We ran r2SCAN+rVV10 on Ca<sub>5</sub>Sb<sub>3</sub>O [I4/mcm] and found that its plasma frequency is 2.20 eV, its rms Fermi velocity is 3.97 ×10⁵ m/s, its resistivity times mean free path is 44.0 ×10⁻¹⁶ Ω m², its lowest plasma frequency is 0.21 eV, its highest plasma frequency is 2.69 eV and its resistivity times mean free path along best axis is 29.5 ×10⁻¹⁶ Ω m².